Simulation summary

At the WC level, RuMoV2 [Fm-3m] (at 3 GPa) shows a volume per atom of 13 Å3/atom.